orthorhombic Cd2Zn3S2Se3 (Imm2), under uniaxial strain of -0.75% in the [010] direction | LDA | theoretical band-gap energy 0.77 eV
BaPdZn2Ga (Imm2), at 2 GPa | BEEF-vdW | N(E) within ~0.2 eV of EF 0.532 states/eV per atom